DFT-PBEsol predicts that Sr2AlVO6 (space group Fm-3m) has a direction-averaged n(0) of 2.512 and a double refraction (ne − no) of 0.000.

DFT-PBEsol gives Mg3HgS4 (space group P-43m) a direction-averaged n(0) of 2.266 and a double refraction (ne − no) of 0.000.

DFT-PBEsol predicts that rhombohedral Li2MgZnN2 (space group R3m) has a direction-averaged n(0) of 2.435.

DFT-PBEsol predicts that rhombohedral Lu2YAlO6 (space group R-3) has a direction-averaged n(0) of 2.054 and a double refraction (ne − no) of -0.157.

DFT-PBEsol gives CaBeSe2 (space group Cm) a direction-averaged n(0) of 2.432.

DFT-PBEsol gives CsRbCa2As2 (space group P4mm) a direction-averaged n(0) of 2.479.

DFT-PBEsol predicts that orthorhombic Al3PAs2 (space group Imm2) has a direction-averaged n(0) of 3.023.

DFT-PBEsol gives tetragonal YGe2TaO8 (space group I-4m2) a direction-averaged n(0) of 2.126 and a double refraction (ne − no) of 0.147.